Computed values

CuScZrS4 (011) [Imma, no. 74] (a half layer of Sc termination above Cu) was studied in r²SCAN, where its outer atoms move out from slab middle (Sc) equals -0.38 Å.
Within r²SCAN, Pr4NS3Cl3 (21-30) [P6_3mc, no. 186] (Cl (out of SCl) termination above SCl (out of PrNSCl), a half layer of Pr, a half layer of Pr, SCl, a half layer of Pr, PrN (out of PrNSCl), S (out of SCl) and SCl, from the bulk band edges) (remark: 4f levels left out) is found to have an ionization potential of 6.05 eV.
Within HSE06, substitutional sulfur on the oxygen site next to a hydrogen interstitial in β-Ga2O3 is found to have a binding energy (positive if they attract) (S_O(+2) + H_i(+1) → S_O–H_i(+3)) of -0.52 eV and a binding energy (positive if they attract) (S_O(0) + H_i(+1) → S_O–H_i(+1)) of 0.00 eV.
A nitrogen-on-indium antisite defect in InGaN2 [Pmc2_1, no. 26] (in equilibrium with the phases into which the crystal would decompose) was studied in r2SCAN with HSE06 band edges, where its formation energy with Fermi level in mid gap equals 6.11 eV.